DFT results

Crystal	Symmetry	System	Theory	Calculated energy band gap [eV]
Sb2Se2Te	Cm, monoclinic	-	HSE06+D3	0.67
RbLiSnF6(11-20)	P312, trigonal	slab thickness = 10.8 Å	DFT (PBEsol)	2.40